Simulation summary

Formula & System & Functional & Remark & Average length of the stretching bonds [Å] \\
\hline
α-cristobalite SiO2(101) with a single-silanol density of 4.9 nm⁻² & band of the Hf-O stretch of OH bonded to Hf (mixed with the motion of the slab's own bonds; one mode per cell) at the reacting site after the step O-HfBr3* + H2O → O-HfBr2(OH)* + HBr (earlier: HfBr4 binds at O-H and loses Br as HBr), 1.6 nm² cell & PBEsol & the product may have lower forms & 1.912 \\